Sc substituting for Mg in rock-salt magnesia was studied in r²SCAN, where its Bader charge of the Sc atom (defect charge +1) equals 2.05 e.